First-principles data

Compound	System	Method	Remark	EB(Ru 3d5/2) − EB(substrate Ru 3d5/2) [eV]
clean (110) surface of RuAl	surface Ru atom (bonded to 6 Al and 4 Ru, and to F of the adsorbate; level with the adsorbate-free surface's top heavy atom) beside reacted XeF2 (split into Xe (on Ru), F (on Al) and F (on Al and Ru)), adsorbate coverage of 1.00 per nm²	RPBE ΔSCF on r²SCAN+rVV10 geometries	its lab check passed, but had no case like this; other products may be lower	-0.15